At the DFT-r2SCAN level, the (151) surface of Pd5Au4Sn (space group Cmmm) shows a work function φ of 5.0 eV.
At the DFT-r2SCAN level, the (001) surface of Au2Ta (space group I4/mmm) shows a work function φ of 4.4 eV.
At the DFT-r2SCAN level, the (107) surface of Ga8Ho3 (space group Immm) shows a work function φ of 4.2 eV.
At the DFT-r2SCAN level, the (112) surface of Al3Ni (space group Cmcm) (NM calculation) shows a work function φ of 4.4 eV.
At the DFT-r2SCAN level, the (001) surface of Sc2Hf3Ge4 (space group Pnma) shows a work function φ of 3.9 eV.
According to DFT-r2SCAN, the (111) surface of Sn2AgTe3 (space group P4/mmm) has a work function φ of 4.6 eV.
According to DFT-r2SCAN, the (111) surface of CoYbGe2 (space group Cmcm) (NM calculation) has a work function φ of 3.9 eV.
At the DFT-r2SCAN level, the (211) surface of Ru3Ta (space group Pm-3m) shows a work function φ of 4.4 eV.
According to r2SCAN+D4, the (0001) surface of ZnYC6 (space group P6/mmm) has a work function φ of 3.7 eV.
According to r2SCAN+D4, the (001) surface of Nb2S (space group C2/m) has a work function φ of 3.6 eV.
At the DFT-r2SCAN level, the (150) surface of TiGeSi (space group Cmcm) shows a work function φ of 4.4 eV.
According to DFT-r2SCAN, the (100) surface of Sc2GeSe (space group I41/amd) has a work function φ of 4.1 eV.
According to DFT-r2SCAN, the (0001) surface of InSn4Te2 (space group R-3m) has a work function φ of 5.2 eV.
At the DFT-r2SCAN level, the (010) surface of Ga2Pt3GeSi3 (space group Pcca) shows a work function φ of 4.7 eV.
At the r2SCAN+D3 level, the (001) surface of ZrSb3 (space group P21/m) shows a work function φ of 4.1 eV.
At the DFT-r2SCAN level, the (001) surface of Hf3Os2Hg2 (space group I4/mmm) shows a work function φ of 3.8 eV.